Computed values

- Hf4Ti2SiGe3 (Amm2): r2SCAN+D3(BJ) volume 17.4 Å³ per atom
- CoCu<sub>3</sub> (Pm-3m): EAM (force field) lowest optical phonon at the zone centre (negative if imaginary) 178.8 cm⁻¹
- Eu<sub>3</sub>SnZnTe<sub>5</sub> (R3m), biaxially strained by +3% in the (0001) plane: GGA-PBEsol (remark: doubtful: the average over energy may be far from the value at the Fermi level itself, and can even change the other way) density of states within about 0.2 eV of the Fermi level 1.349 states/eV per atom, spin polarisation near the Fermi level 91.70 %
- V<sub>3</sub>IrRh (Cmmm): r²SCAN volume 13.6 Å³ per atom
- Hf<sub>3</sub>TiS<sub>8</sub>, two-dimensional (2D) nanosheet: GW (G0W0 from PBE) computed band gap 2.33 eV
- BaSrGa4 (P2/m): SevenNet-0 (machine-learned potential) lowest optical phonon at the zone centre (negative if imaginary) 34.50 cm⁻¹
- UIr<sub>2</sub>Ge<sub>2</sub> (I4/mmm): r²SCAN (remark: not the ground state; doubtful; without LO-TO splitting) highest zone-center phonon frequency 297 cm⁻¹
- CuMgAlSe3 (Cm): HSE06 density 4.179 g/cm³, mean distance to the nearest neighbour 2.415 Å, lattice constant a 13.38 Å, lattice constant b 4.018 Å, lattice constant c 5.756 Å, β of the conventional cell 115.4 °
- Zn<sub>2</sub>AlNS<sub>2</sub> (Cmc2<sub>1</sub>): PET-MAD-S 1.6 (machine-learned potential) formation energy -1.06 eV per atom
- Gd3Ag3Si2Ge (P-62m): GGA-PBEsol transverse speed of sound in a polycrystal 2.510 km/s, elastic Debye temperature 306.4 K
- RuMo<sub>3</sub> (P2<sub>1</sub>/m), at a pressure of 12 GPa: r²SCAN density of states within about 0.2 eV of the Fermi level 0.840 states/eV per atom
- ZrRuCo4 (F-43m): r²SCAN (remark: doubtful: it includes the strain energy of another functional's geometry) formation energy -0.17 eV per atom